Simulation summary

[DFT (r2SCAN)] Sc₈Te₃ (100) surface in C2/m, terminated by Te (out of ScTe₂), with Te, Sc, ScTe, 2 Sc, Te, Sc, Sc, Sc, Sc, Sc, Sc, Te, 2 Sc, ScTe, Sc, Te, ScTe₂ and Sc beneath: work function = 3.83 eV
[DFT (r2SCAN)] zircon-type ZrSiO₄ in I4₁/amd, Crᵢ migration, q=+3, unpaired electrons: 3: migration barrier (along [0 0 1]) = 1.35 eV, upper bound on the migration barrier (in all three dimensions) = 2.74 eV
[r²SCAN with HSE06 band edges] HfSnSi₂O₇ in C2, aluminum replacing silicon, at the chemical potential limit most favorable to the defect: formation energy with Fermi level in mid gap = -0.46 eV
[DFT (r2SCAN)] BaMn₂Sn₂ (101) surface in I4/mmm, Sn-terminated, with Mn beneath: outer atoms move out from slab middle (Sn) = 0.00 Å
[r²SCAN+rVV10 with HSE06 band edges] Cu₂InAlTe₄ in I4̄, magnesium replacing aluminum: transition level above valence band (0/-1) = 0.05 eV, transition level below conduction band (0/-1) = 1.50 eV
[r²SCAN+rVV10 with HSE06 band edges] SI₂O₆ in C2/c, native oxygen interstitial, in equilibrium with the host's decomposition products (remark: further charges may be stable): formation energy with Fermi level at valence band top (charge +2) = 0.22 eV, formation energy with Fermi level at valence band top (charge 0) = 0.34 eV, formation energy with Fermi level at valence band top (charge -1) = 3.35 eV, formation energy with Fermi level at valence band top (charge -2) = 5.24 eV
[r²SCAN+U] Ba₂CrO₃F (001) surface in P4/nmm, F-terminated, with Ba beneath: tensile surface stress averaged over directions = 0.5 N/m
[DFT (r2SCAN)] cubic V₃Si, dilute Ga impurity (remark: it replaces Si): heat of solution at saturation = 0.20 eV, change of volume = 2.6 Å³ per solute atom
[DFT (r2SCAN)] rutile MgF₂ (110) surface, F-terminated, with Mg₂F₂ beneath: calculated gap at face = 6.96 eV
[hybrid DFT (HSE06)] 4H-SiC, chlorine–vacancy defect pair (Cl_C–V_C) (remark: Cl_C–v_C(0) has rearranged away from the named sites): binding energy (positive if they attract) (Cl_C(0) + v_C(0) → Cl_C–v_C(0)) = 3.08 eV
[hybrid DFT (HSE06)] C in Fd3̄m, beryllium–oxygen defect pair (Be_C–O_C): binding energy (positive if they attract) (Fermi level at the valence band's top) = 4.34 eV, binding energy (positive if they attract) (Fermi level at mid-gap) = 4.83 eV, binding energy (positive if they attract) (Fermi level at the conduction band's bottom) = 1.61 eV, binding energy (positive if they attract) (between neutral defects) = 6.43 eV
[DFT (r2SCAN)] Zr₆MnGe₂ (101̄0) surface in P6̄2m, Zr-terminated, with Ge beneath: tensile surface stress averaged over directions = 0.8 N/m
[hybrid DFT (HSE06)] NaBaPdH₃ (101̄0) surface in P6₃/mmc, terminated by a half layer of Na, with 2 H beneath, from the bulk band edges: ionization energy = 3.22 eV
[r²SCAN+rVV10 with HSE06 band edges] LiCaYBr6 in P-31c, Y on Ca's site, in the growth that favours it most (remark: further charges may be stable): formation energy with Fermi level at valence band top (charge +1) = -3.58 eV, formation energy with Fermi level at valence band top (charge -1) = 5.87 eV
[DFT (r2SCAN)] zircon ScVO₄ (100) surface, O-terminated, with ScVO₂ beneath: outer atoms move out from slab middle (O) = -0.07 Å
[DFT (r2SCAN)] Sc₅NiZn₄ (105) surface in P4/mmm, Sc₅NiZn₄-terminated, with Sc₅NiZn₄ beneath: surface energy = 1.42 J/m2